Calculated properties

## AgAu$_7$In$_2$Sn$_2$ (C2/m), Sb substituting for Sn, substitution level 1/4
DFT (r2SCAN) results
lattice constant a: 5.619 Å
lattice constant b: 5.618 Å
lattice constant c: 17.29 Å
mean distance from the doped site to its 5 nearest neighbours: 2.834 Å
change in volume per atom: 0.224 %

## BaCoSi$_2$, film with its surfaces parallel to the (100) planes, around 10 Å in thickness, indices relative to the ordered structure's axes, outermost Ba exchanged for Ca
DFT-PBEsol results
density of states within about 0.2 eV of the Fermi level: 0.772 states/eV per atom

## Ga$_4$Nb$_3$O$_{16}$Ta (C2)
DFT-PBEsol results
remark: doubtful
hole mass (harmonic mean over directions): 2.091 m_e

## Ag$_2$MgSe$_4$Sn (I$\bar{4}$2m)
DFT (r2SCAN) results
formation energy: -0.58 eV/atom

## CoPSe (cobalt phosphoselenide) (Pbca), (001)-oriented surface, 5.5 Å thick layer
WC results
work function: 4.77 eV

## AlAsB$_2$P$_2$(100) slab (C2), 15.4 Å thick layer
HSE12s+SOC results
ionization potential: 5.32 eV

## CGe$_3$Si$_4$ (P$\bar{4}$m2), P substituting for Ge (site 1 of 2), substitution level 1/12
DFT (r2SCAN) results
density of states within about 0.4 eV of the Fermi level: 0.134 states/eV per atom

## SrZn4Si3 (P4/mmm), Zr substituting for Sr, 1 in 4
DFT (r2SCAN) results
density of states within about 0.4 eV of the Fermi level: 0.256 states/eV per atom